Calculated properties

* Cr at the Σ5 symmetric tilt grain boundary on the (310) plane with [001] tilt axis in fcc Ir, solute on the Ir site 0.6 Å away from the interface plane, boundary area of 0.94 nm² per solute atom: DFT-r2SCAN (remark: this method missed its lab check) energy of the segregated solute minus that of the solute on a substitutional site in bulk Ir 0.57 eV
* α-cristobalite SiO2(101) with 4.9 single silanols per nm², band of the O-H stretch of weakly hydrogen-bonded OH bonded to Si and Sn (one mode per cell) at the reacting site after the step Sn-O-H* + HfCl4 → Sn-O-HfCl3* + HCl (earlier: SnCl4 binds at O-H and loses Cl as HCl, then H2O replaces the grafted group's Cl with OH, releasing HCl (three times)), 1.6 nm² cell: DFT-PBEsol (remark: not checked against measurements; the product may have lower forms; rough, from few k-points) integrated IR absorption intensity per cell, summed over both in-plane polarisations 750 km/mol
* outward O diffusion at the mixed Mo/Si-terminated (110) surface of tetragonal MoSi2, 9.3 at./nm² of adsorbed O (5 per simulation cell), weakest-bound atom migrating from the deeper (2.15–4.3 Å) to the shallower (≤ 2.15 Å) subsurface region, most stable site in each, others as surface spectators: r2SCAN+rVV10 on rescaled rev-vdW-DF2 geometries (remark: not checked against measurements; the saddle leads to a state with a displaced host atom; not the effective barrier, as the route passes a lower minimum that would trap the atom) transition-state energy relative to the initial state, excluding zero-point energy 0.38 eV
* gaseous MoCp2F2, name: bis(cyclopentadienyl)difluoromolybdenum: binary-encounter-Bethe (BEB) theory on G0W0 levels//ωB97X-D3(BJ) (remark: not checked against measurements) total electron ionization cross section at 50 eV 29.6 Å², total electron ionization cross section at 70 eV 31.7 Å², total electron ionization cross section at 100 eV 31.3 Å², total electron ionization cross section at 200 eV 25.4 Å², total electron ionization cross section at 500 eV 15.2 Å², total electron ionization cross section at 1000 eV 9.31 Å²